Calculated properties

When triclinic Ge4RuP4 in P1 is calculated with DFT (PBEsol), the atomic volume is 18.0 Å3/atom.